Calculated properties

Q: What does DFT-PBEsol give for the (111) surface of L12 Ni3Fe [Pm-3m] (6.0 Å film)?
A: The DOS within ~0.2 eV of E_F is 0.913 states/eV per atom, the spin polarization ratio near the Fermi energy is -65.82 % and the largest on-site spin moment is 2.952 μB.

Q: What does DFT (LDA) give for the (110) surface of β-Sn [I41/amd] (8.2 Å film) (remark: doubtful: the k-mesh, or the interpolation on it, may be too coarse)?
A: The DOS within ~0.2 eV of E_F is 0.657 states/eV per atom.